compound; symmetry; case; functional; result
ordered Hf0.5Zr0.25Ti0.25S2; P-42m; -; DFT (PBEsol); cell volume per atom 19.3 Å³ per atom
ordered InP0.5Sb0.5; R3m; -; PET-OMat-S (machine-learned potential); "C44 17.01 GPa; Hill-averaged Poisson ratio 0.295; Vickers hardness (empirical model) 3.111 GPa; isotropic aggregate VP 3.743 km s⁻¹; polycrystalline transverse sound velocity 2.018 km s⁻¹; ΘD (elastic) 212.6 K"
ordered Ga0.75Al0.25P; R3m; 4.5 GPa; PBE+D3(BJ); calculated min. direct gap 1.802 eV
NbWMo; Fmm2; +2.4% biaxial strain parallel to (001); optB88-vdW; "average DOS within approximately ±0.2 eV of the Fermi level 0.509 states/eV per atom; average band velocity magnitude at EF 7.852 10⁵ m/s"